Simulation summary

Compound & Symmetry & System & Theory & Remark & Result \\
\hline
monoclinic AlCu & No. 12 & pair made of a copper vacancy defect and fluorine at an interstitial site (Vac$_\text{Cu}$–F$_\text{i}$), empty 2a Cu site, setting with β = 125° & r2SCAN + defect scattering theory & not checked against measurements & residual resistivity in the dilute limit (averaged over directions) 9.72 μΩ cm per at.%; residual resistivity in the dilute limit (along a) 11.2 μΩ cm per at.%; residual resistivity in the dilute limit (along b) 7.91 μΩ cm per at.%; residual resistivity in the dilute limit (along c) 9.35 μΩ cm per at.% \\
monoclinic AlAu & No. 11 & rearranged defect that replaces one Au with C, unit cell angle β = 92° & RPBE + defect scattering theory & not checked against measurements; less reliable, as a host atom has left its site; another form may be the real one & residual resistivity in the dilute limit (averaged over directions) 25.1 μΩ cm per at.% \\
tetragonal Al$_{4}$Ca & No. 139 & pair made of a calcium vacancy defect and oxygen at an interstitial site (Vac$_\text{Ca}$–O$_\text{i}$) & PBEsol + defect scattering theory & not checked against measurements & residual resistivity in the dilute limit (averaged over directions) 32.7 μΩ cm per at.% \\
cubic AlNb$_{3}$ & No. 223 & single additional Nb atom, kick-out configuration on an Al site & r2SCAN + defect scattering theory & not checked against measurements; the lattice has imaginary phonons in one or more functionals; may not be converged with the cell's size; less reliable, as a host atom has left its site; may depend on the cell's size & residual resistivity in the dilute limit 72.3 μΩ cm per at.% \\
orthorhombic SiTi & No. 62 & pair made of a titanium vacancy defect and nitrogen at an interstitial site (Vac$_\text{Ti}$–N$_\text{i}$) & r2SCAN + defect scattering theory & not checked against measurements; only the initial slope, as a whole at.% may add far less & residual resistivity in the dilute limit (averaged over directions) 120 μΩ cm per at.%; residual resistivity in the dilute limit (along a) 120 μΩ cm per at.%; residual resistivity in the dilute limit (along b) 113 μΩ cm per at.%; residual resistivity in the dilute limit (along c) 127 μΩ cm per at.% \\
Nb & Im-3m & interstitial C next to a vacancy of Nb & RPBE + defect scattering theory & - & residual resistivity in the dilute limit 8.06 μΩ cm per at.% \\
orthorhombic RhSi & No. 62 & defect formed when C substituted on the Rh site rearranges & PBEsol + defect scattering theory & not checked against measurements; only the initial slope, as a whole at.% may add far less; a host atom left its site as it relaxed & residual resistivity in the dilute limit (averaged over directions) 275 μΩ cm per at.% \\
cubic AlZr$_{3}$ & No. 221 & pair made of an aluminum vacancy defect and nitrogen at an interstitial site (Vac$_\text{Al}$–N$_\text{i}$) & LAK + defect scattering theory & not checked against measurements; probably only metastable against splitting into two defects & residual resistivity in the dilute limit 22.9 μΩ cm per at.% \\